[r2SCAN+rVV10] hexagonal AgBaAs [P63/mmc, No. 194], for T = 300 K: lattice thermal conductivity along the a axis = 3.6 W/(m K), b-axis lattice thermal conductivity = 3.6 W/(m K), lattice thermal conductivity along the c axis = 2.9 W/(m K)
[r2SCAN+rVV10] SrYScTe4 [P2/m], at 600 K: κ_L = 1.6 W/(m K), κ_lat without phonon-isotope scattering = 1.6 W/(m K), lattice thermal conductivity including grain-boundary scattering (100 nm grains) = 1.3 W/(m K), phonon thermal diffusivity = 1.3 mm²/s, isochoric heat capacity Cv = 1.20 MJ/(m³ K), heat-capacity-weighted phonon–phonon linewidth in per cent of frequency = 3.6